Within HSE06 hybrid DFT, Rh on Zn's site in wurtzite ZnO in P63mc (charge +2, spin 1/2, about Cs symmetry, nucleus: Zn with 4 O at 1.92 to 2.09 Å, 3.0 Å from the atom with the most spin, mean of 2 alike) (remark: the isotropic part lacks core polarization) is found to have an isotropic ⁶⁷Zn hyperfine coupling a of -2.05 MHz and an axial ⁶⁷Zn hyperfine coupling b (A∥ = a + 2b) of 0.14 MHz.

A Hf-on-Ga substitution next to a Zn-on-Ga substitution in monoclinic gallium(III) oxide (charge +1, spin 1/2, on the Ga site with 4 O at a mean 1.84 Å and the Ga site with 6 O at a mean 2.00 Å, about C1 symmetry, nucleus: Zn with 4 O at 1.90 to 1.98 Å, part of the defect, 1.98 Å from the atom with the most spin) was studied in HSE06 hybrid DFT (remark: the isotropic part lacks core polarization), where its isotropic ⁶⁷Zn hyperfine coupling a equals -10.5 MHz and its axial ⁶⁷Zn hyperfine coupling b (A∥ = a + 2b) equals -1.15 MHz.

A B-on-Ga substitution next to a Zn-on-Ga substitution in GaN (gallium nitride) (charge 0, spin 1/2, about C1 symmetry, nucleus: Zn with 4 N at 2.01 to 2.14 Å, part of the defect, 3.83 Å from the atom with the most spin) was studied in r2SCAN on HSE06 geometries (remark: the isotropic part lacks core polarization), where its isotropic ⁶⁷Zn hyperfine coupling a equals -0.84 MHz and its axial ⁶⁷Zn hyperfine coupling b (A∥ = a + 2b) equals 0.13 MHz.